* TaN in P6̄m2, hexagonal, isolated 1.3 nm thick (0001) slab, 9-atomic-layer slab, Ta termination on both surfaces, ordered Cl overlayer adsorbed on the upper one at a coverage of 6.7 atoms/nm², 300 K, current ∥ [112̄0]: RPBE on rescaled r2SCAN geometries (remark: not checked against measurements; a slightly lower magnetic state may exist; the adsorbed atoms are so close that they probably repel and overlap; for the clean film: functionals differ widely on its moments) ratio to the clean film's ballistic conductance (along the same crystal direction) 0.547